{"compound": "Li2Na2OTe", "space_group": "R-3m, No. 166", "method": "DFT (PBEsol)", "ΔEf [eV atom⁻¹]": -0.91}